When Cu4Zn2Sn2Se3STe4 (Cm, monoclinic) is calculated with PBEsol, the energy relative to the composition-weighted average of Cu2ZnSnSe2Te2 and Cu2ZnSnS2Te2 in their Fmm2 forms is -0.052 meV per atom.